{"formula": "Fe2Pt3Ni4", "sg": "C2/m", "xc": "EAM (force field)", "Debye temperature derived from elastic moduli [K]": 282.8}
{"formula": "SiSb2Te4", "sg": "R-3m", "case": "two-dimensional (2D) nanosheet, layer count 1", "xc": "hybrid DFT (HSE06)", "theoretical E_g [eV]": 0.89}